Computed values

a 5-layer stack of MoS2 in AbA CaC AcA CaC AcA stacking, sites lettered from the bottom, anions in capitals
functional: DFT (LDA)
remark: not checked against measurements; the LDA lacks long-range dispersion
interlayer binding energy Eb per interface: 12.79 meV/Å²

the gas-phase reaction Li(dmamp) → Li + dmamp, dmamp: 1-dimethylamino-2-methyl-2-propoxo
functional: a collision-limit estimate on r²SCAN-D4//PBE0-D3(BJ)
remark: not checked against measurements
log₁₀ of the upper-bound high-pressure-limit rate coefficient in s⁻¹ at 200 °C: -23.1
log₁₀ of the upper-bound high-pressure-limit rate coefficient in s⁻¹ at 300 °C: -16.1
log₁₀ of the upper-bound high-pressure-limit rate coefficient in s⁻¹ at 400 °C: -11.1

amorphous InGaZnO4 (a-InGaZnO4), O atom (bonded to 2 Ga and 2 Zn; 3.80 Å from the defect) at an O vacancy (charge 0; the missing O was bonded to 1 In, 2 Ga and 1 Zn; nearest metals Ga at 1.5 Å, Ga at 1.7 Å, Zn at 2.2 Å, In at 2.4 Å and Ga at 3.5 Å)
functional: DFT-r2SCAN
remark: such values missed their lab check; a learned potential made the glass
oxygen-17 quadrupolar coupling C_Q: -3.18 MHz
asymmetry ηQ of the quadrupole coupling tensor: 0.83

the gas-phase reaction AlCl3(SMe2) → AlCl3 + Me2S
functional: ωB97M(2)//PBE0-D3(BJ)
remark: this method missed its lab check
bond-breaking enthalpy at 298 K: 121.6 kJ mol⁻¹

O-deficient orthorhombic Pca2_1 ZrO2 with uncompensated vacancies on 1.56% of the O sites, +2% biaxially strained single-domain (111) film, Zr32O63 cell, axes 1 and 3 along the long axis and the fluorite-referenced polarization, respectively
functional: DFT-PBEsol
remark: not checked against measurements
effective piezoelectric coefficient d33,f of a clamped film along the film normal: -0.71 pm/V

hydroxylated (-111) face of monoclinic-phase HfO2 bearing 2.3 terminal and 2.3 bridging OH groups per square nanometer, Si atom (bonded to 2 H and Si, and to O of the surface) of intact adsorbed Si2H6, coverage 0.76 × 10¹⁴ cm⁻²
functional: PBEsol ΔSCF on r²SCAN+rVV10 geometries
remark: its lab check passed, but had no case like this
binding energy Eb of the silicon 2p3/2 level with respect to the vacuum level of the surface without adsorbates (calibrated to one measured line): 105.67 eV

the reaction H2* → 2 H* on Si-terminated tetragonal MoSi2(112) precovered with 12.1 Si per nm², 1.24 nm² cell
functional: rev-vdW-DF2
remark: the surface itself rearranges; the layer rearranges into a lower form than its reference
H–H separation in the transition state of the bond undergoing scission: 0.86 Å
absolute value of the transition-state imaginary frequency, frozen slab: 409 cm⁻¹
net adsorbate charge at the transition state from Bader analysis: -0.16 e
ZPE correction to Ea,fwd: 0.01 eV

thermal ALD process for NiSi2 with NiCl2 as the first precursor and Si3H8 as the second reactant on Si-terminated NiSi2(111), doses: 10 Pa for 2 s then 100 Pa for 10 s, with 5 s purges
functional: a mean-field microkinetic model on rev-vdW-DF2 (worse than guessing on published processes)
remark: this model missed its lab check; growth from the precursor alone may be false; some by-products' volatility is assumed; saturation is unsure, as dense layers rebuild the surface; self-limited growth; the amount may depend on the film's assumed reach
net growth per cycle of nickel at a deposition temperature of 300 °C: 30 atoms/nm²
net growth per cycle of silicon at a deposition temperature of 300 °C: 60 atoms/nm²

fcc Cu(111) with one adsorbed Cu atom per cell, 89 Å² surface supercell
functional: r²SCAN + Boltzmann transport
remark: this method missed its lab check
drift-momentum loss fraction 1 − p on electron scattering (specular = 0): 0.338
thickness-normalized surface resistivity contribution, Δρ·t per surface, thick film: 3.94 μΩ cm nm
diffuse electron scattering cross section per defect: 12.3 Å²
surface-defect resistivity increase times thickness, referred to the clean surface, per 1 nm⁻² of defects: 1.44 μΩ cm nm

isolated neutral S–Pb atom pair, lowest-energy state found, zero impact parameter, as a function of c.m. collision energy
functional: scalar-relativistic LDA
remark: not checked against measurements
r_min at 300 eV: 0.851 Å
r_min at 1000 eV: 0.613 Å
r_min at 3000 eV: 0.4274 Å

reaction acac* → CH3C(O)CHC(CH2)O* + H* on Si-terminated PtSi(011) (axes b < a < c), acac: acetylacetonate
functional: rev-vdW-DF2
C–H distance in the transition state, breaking bond: 1.44 Å
absolute value of the transition-state imaginary frequency, frozen slab: 957 cm⁻¹
net adsorbate charge at the transition state from Bader analysis: -1.53 e
ZPE correction to Ea,fwd: -0.14 eV

SiHF3 adsorbate on Ir(211)
functional: r²SCAN+rVV10//rev-vdW-DF2
remark: the same calculation in rev-vdW-DF2 missed its lab check on binding energies
harmonic-oscillator adsorption free energy at 10 Pa, 200 °C: 0.70 eV
harmonic-oscillator adsorption free energy at 10 Pa, 300 °C: 0.91 eV
harmonic-oscillator adsorption free energy at 10 Pa, 400 °C: 1.12 eV

hcp Zn [P63/mmc], r2SCAN structure
functional: DFT-r2SCAN
product of bulk resistivity and electron mean free path for current along a, with constant mean free path: 10.4 ×10⁻¹⁶ Ω m²
(ρ₀λ)_c, constant mean free path: 7.98 ×10⁻¹⁶ Ω m²
constant-mean-free-path ρλ (harmonic mean over the three principal axes): 9.44 ×10⁻¹⁶ Ω m²

gaseous Fe(Me-amd), name: (N,N'-dimethylacetamidinato)iron
functional: ωB97M-V//ωB97X-D3(BJ)
remark: not checked against measurements; a ground state's spin is unsure
AEA: 0.52 eV

tungsten carbide (WC) [P-6m2, hexagonal], H diffusing interstitially
functional: RPBE on rescaled r²SCAN geometries
remark: not checked against measurements
migration energy Em along [001] excluding zero-point energy: 0.59 eV
diffusion barrier along [001] with r2SCAN zero-point correction: 0.47 eV

amorphous Al2O3 with 7.2 OH per 100 Å² of surface, reaction O-[C3H9Si]* + HfCl4 → O-HfCl3* + [C3H9Si]Cl at a full inhibitor layer of (dimethylamino)trimethylsilane (bound by SiMe3(NMe2) + H* → SiC3H9* + C2H7N; 2.7 per nm²), less one molecule per cell,, in-plane cell area 1.11 nm², pressure of the gas 10 Pa
functional: transition-state theory on rev-vdW-DF2//r²SCAN+rVV10
remark: not checked against measurements; one patch of a glass that a learned potential made; the slab has a lower form; with estimated vibrations
log10 of net reaction events per site per second at 150 °C, disregarding competing reactions: -7.6
log10 of net reaction events per site per second at 250 °C, disregarding competing reactions: -3.7
log10 of net reaction events per site per second at 350 °C, disregarding competing reactions: -2.5

reaction Al(N(CH3)2)2(acac)* → Al(N(CH3)2)2* + acac* on Al-terminated θ-CuAl2(001), acac: acetylacetonate
functional: rev-vdW-DF2
remark: this method missed its lab check; the surface itself rearranges; DFT didn't follow the whole path
barrier height from the adsorbed reactant to the transition state: 1.23 eV
transition-state energy relative to the gas-phase reactant: -1.49 eV

amorphous TiO2 with 4.1 OH per nm², reaction C4H9S* + H* → BuSH at a full inhibitor layer of butanethiol (bound by BuSH + OH* → C4H9S* + H2O; 2.7 per nm²), 1.46 nm² cell
functional: r²SCAN+rVV10
remark: this method missed its lab check on layers' densities and losses; one patch of a glass that a learned potential made; the reference surface relaxed to a lower form
ΔEr (products adsorbed on the surface): -0.25 eV
reaction energy with products at infinite separation: 0.76 eV
reaction energy for desorption of the gaseous product: 1.01 eV

Co(0001) (clean surface), reaction Hf(NMe2)4 → C8H23HfN4* + H* (by C-H scission; Hf(NMe2)4 = tetrakis(dimethylamido)hafnium) at a full inhibitor layer of aniline (bound by aniline → C6H6N* + ½ H2; 2.0 per nm²), less one molecule per cell,, lateral cell area: 1.47 nm²
functional: optB88-vdW//r²SCAN+rVV10
remark: not checked against measurements; no path to this product was searched
adsorbed-product state energy with respect to the isolated reactants: -1.53 eV

reaction Hacac* → acac* + H* on Al/Ir-terminated IrAl(110), Hacac: acetylacetone (enol), acac: acetylacetonate
functional: rev-vdW-DF2
remark: not checked against measurements
energy of reaction with all species adsorbed separately: -0.53 eV

aqueous reaction SiF3(N(SiH3)2) + H2SO4 → SiF3(OS(O)2(OH)) + SiH3(NHSiH3), undissociated solutes at 1 mol L⁻¹ in pure water, no explicit solvent molecules
functional: ωB97M-V/SMD//B3LYP-D4
remark: checked against only a few measurements
ΔrG(25 °C): 11.4 kJ mol⁻¹
ΔrE (electronic): 14.8 kJ mol⁻¹

a-InGaZnO (In:Ga:Zn = 3:1:2), O atom (bonded to 2 In and 2 Zn; 3.12 Å from the defect) at interstitial H (charge +1; as a hydroxyl; nearest metals Zn at 2.4 Å, In at 2.5 Å, Ga at 2.6 Å, Ga at 2.9 Å and In at 2.9 Å)
functional: HSE06 on r²SCAN geometries
remark: such values missed their lab check; a learned potential made the glass; includes a lasting rearrangement of the glass
oxygen-17 quadrupolar coupling C_Q: 3.99 MHz

amorphous MoO3 slab with a surface OH density of 4.1 per nm², modeling the native oxide on molybdenum, reaction MoO2Cl2 → MoO2Cl* + Cl*, lateral cell area: 1.46 nm²
functional: optB88-vdW//r²SCAN+rVV10
remark: not checked against measurements; one patch of a glass that a learned potential made; the product isn't quite the equation's
adsorbed-product state energy with respect to the isolated reactants: -0.61 eV

gas-phase protolysis ScCp3 + HCOOH → Sc(HCOO)Cp2 + CpH
functional: PBE0-D3(BJ)//ωB97X-D3(BJ)
remark: the same calculation in ωB97M-V missed its lab check on transition metals' reaction enthalpies
enthalpy change of the reaction at 298 K: -120.8 kJ mol⁻¹